DFT results

With PET-OMAD-S+D3(BJ) (machine-learned potential), we obtain for InBiS3 in C2/m an enthalpy of formation of -0.54 eV atom⁻¹.